DFT results

With mBEEF, we obtain for a Cl_O center (site 3 of 3) in O₅Ru₂ (space group C2/c, #15) (1 in 20) a density of states within about 0.4 eV of the Fermi level of 0.630 states/eV per atom.

With SCAN+rVV10, we obtain for a Si_Ti center in delta′-dititanium nitride (1 in 20) a density of states within about 0.4 eV of the Fermi level of 0.469 states/eV per atom.

With optB88-vdW, we obtain for MnPt₂Zn₈ (space group Immm, #71) (remark: not the ground state) a density of states within about 0.4 eV of the Fermi level of 0.393 states/eV per atom, a spin polarisation near the Fermi level of -21.42 % and a largest spin moment on one atom of 3.141 μB.

Calculations on an O_N center in iron dinitride (space group Pnnm, #58) (1 in 16) with optB86b-vdW yield a density of states within about 0.4 eV of the Fermi level of 0.770 states/eV per atom.